First-principles data

La2In3Ge3 [Pmmm] | r²SCAN | CIELAB lightness L* 87 | redness (a*) -1 | CIELAB b* (+ yellow, − blue) 4 | CIELAB chroma C* 5
YAgAu [P4/nmm] | r²SCAN | CIELAB lightness L* 76 | redness (a*) 0.00 | CIELAB b* (+ yellow, − blue) -2 | CIELAB chroma C* 2
Sc6Ru5Zn [Immm] | r²SCAN | CIELAB lightness L* 73 | redness (a*) 2 | CIELAB b* (+ yellow, − blue) 5 | CIELAB chroma C* 5
BaHfBi2 [R-3m] | r²SCAN+rVV10 | CIELAB lightness L* 68 | redness (a*) 4 | CIELAB b* (+ yellow, − blue) -3 | CIELAB chroma C* 5
NiPdGaAl [P4mm] | r²SCAN | CIELAB lightness L* 68 | redness (a*) 4 | CIELAB b* (+ yellow, − blue) -3 | CIELAB chroma C* 5
Ti6O [P-31m] | r²SCAN | CIELAB lightness L* 80 | redness (a*) -1 | CIELAB b* (+ yellow, − blue) 1 | CIELAB chroma C* 1
Ba2InSb2 [Cmc21] | r²SCAN+rVV10 | CIELAB lightness L* 67 | redness (a*) -2 | CIELAB b* (+ yellow, − blue) -5 | CIELAB chroma C* 5
Ni2PdAl3 [P4/mmm] | r²SCAN | CIELAB lightness L* 63 | redness (a*) 7 | CIELAB b* (+ yellow, − blue) -12 | CIELAB chroma C* 14